DFT results

| formula | symmetry | case | functional | remark | highest Γ-point phonon frequency [cm⁻¹] |
|---|---|---|---|---|---|
| Al2CO | I-42d | -1% uniaxial strain along [100] | GGA-PBEsol | without LO-TO splitting | 806 |
| LiGaSi | P63/mmc | - | PET-MAD-S 1.6 (machine-learned potential) | without LO-TO splitting | 415 |